- H-covered Si(110) surface, apart from the reacting sites, reaction GeH4(g) → GeH3* + H* (dissociative adsorption) at two top atoms that surface each other across a trough (bare Si and bare Si), 1.25 nm² simulation cell: r²SCAN+rVV10 zero-point energy correction to the adsorption energy before reaction 0.02 eV, ZPE correction to the reaction energy, separated reactants → product 0.05 eV